{"compound": "tetragonal AgCu3Cl4", "space_group": "I-42m", "system": "(001) in-plane biaxial strain of +0.8%", "method": "MACE-MPA-0+D3(BJ) (machine-learned potential)", "volume [Å³/atom]": 21}
{"compound": "cubic HfBa6O8", "space_group": "Fm-3m", "system": "under 2 GPa pressure", "method": "PET-MAD-S 1.6 (machine-learned potential)", "volume [Å³/atom]": 20}
{"compound": "L12-ordered CoNi3", "method": "EAM (force field)", "volume [Å³/atom]": 11}
{"compound": "tetragonal BeCN2", "space_group": "I-4m2", "system": "-1% strain applied along the [001] axis", "method": "DFT (r2SCAN)", "volume [Å³/atom]": 9}
{"compound": "trigonal Al2PAs", "space_group": "P3m1", "system": "under 1 GPa pressure", "method": "GFN1-xTB (tight binding)", "volume [Å³/atom]": 21}
{"compound": "monoclinic GaAt3", "space_group": "C2/m", "method": "r²SCAN+D3(BJ)", "volume [Å³/atom]": 39}
{"compound": "AsN", "space_group": "Cm", "method": "rev-vdW-DF2", "volume [Å³/atom]": 24}
{"compound": "rhombohedral In4Ca2SO7", "space_group": "R3m", "method": "SevenNet-0 (machine-learned potential)", "volume [Å³/atom]": 16}
{"compound": "orthorhombic Hg2Cs", "space_group": "Imma", "method": "DFT-PBEsol", "volume [Å³/atom]": 35}
{"compound": "KNa2P", "space_group": "Immm", "method": "DFT (r2SCAN)", "volume [Å³/atom]": 23}
{"compound": "monoclinic Al2Ca3As4", "space_group": "C2/c", "method": "DFT-PBEsol", "volume [Å³/atom]": 24}
{"compound": "monoclinic Zn2Au3", "space_group": "C2/m", "method": "DFT (r2SCAN)", "volume [Å³/atom]": 16}
{"compound": "cubic AlY3N", "space_group": "Pm-3m", "method": "r²SCAN+rVV10", "volume [Å³/atom]": 22}
{"compound": "trigonal ZrHfS2Te2", "space_group": "P-3m1", "system": "(0001) in-plane biaxial strain of +1.5%", "method": "r²SCAN+rVV10", "volume [Å³/atom]": 27}
{"compound": "tetragonal PtLaSb", "space_group": "I41md", "method": "MACE-MPA-0 (machine-learned potential)", "volume [Å³/atom]": 26}
{"compound": "tetragonal Zr2ScMg", "space_group": "P4mm", "method": "MS0", "volume [Å³/atom]": 23}